[r²SCAN] ScPtCu₄ (space group F-43m): reflectance (450 nm) = 58 %, reflectance (550 nm) = 50 %, reflectance (633 nm) = 46 %, reflectance (650 nm) = 48 %